Simulation summary

Formula & System & Method & Remark & O 1s binding energy relative to the average for oxygen in the defect-free film [eV] \\
\hline
a-InGaZnO (In:Ga:Zn = 1:1:2) & O atom (neighbours Zn at 1.90 Å (which has 3 O), Zn at 1.98 Å (4 O), Zn at 2.00 Å (4 O), In at 2.24 Å (6 O); 2.55 Å from the defect) at an O vacancy (charge +2; the missing O was bonded to 2 In and 2 Zn; nearest metals Zn at 2.1 Å, In at 2.1 Å, In at 2.5 Å, Zn at 2.7 Å and Zn at 3.3 Å) & HSE06 ΔSCF on r2SCAN geometries & not checked against measurements; a learned potential made the glass; without the cell's charged background, about 0.2 eV higher per unit of positive charge & 0.32 \\